First-principles data

gas-phase dissociative ionization e⁻ + SiMe2(NEt2) → SiMe(NEt2) + CH3⁺ + 2 e⁻; ωB97M-V//ωB97X-D3(BJ) (remark: not checked against measurements); thermochemical reaction threshold ΔE(0 K): 11.68 eV
interstitial H at the Σ3 (112)[1-10] symmetric tilt grain boundary in L12 Al3Sc, GB solute coverage = 0.61 atoms nm⁻²; r2SCAN + Landauer transport (remark: this method missed its lab check on pure metals' clean boundaries; may not be converged); change in specific resistance relative to the clean grain boundary: 0.020 fΩ m²; RA: 1.80 fΩ m²; average electron reflection coefficient: 50.2 %; specific Landauer conductance (per unit area): 0.2796 ×10¹⁵ S/m²